DFT results

Task: estimate the r²SCAN result for a Ga atom (bonded to 5 O; 3.75 Å from the defect) at an O vacancy (charge +2; the missing O was bonded to 1 In, 1 Ga and 2 Zn; nearest metals In at 2.4 Å, Zn at 2.4 Å, Ga at 2.6 Å, Zn at 3.0 Å and Zn at 3.2 Å) in amorphous InGaZnO4 (cooled at 270 K/ps) (remark: not checked against measurements; a learned potential made the glass; without the cell's charged background, about 0.2 eV higher per unit of positive charge; with the core hole its sign may differ).
Answer: initial-state Ga 1s binding-energy shift (relative to its element's mean in the defect-free film) 0.00 eV and initial-state Ga 1s binding-energy shift (relative to the same atom without the defect) -0.06 eV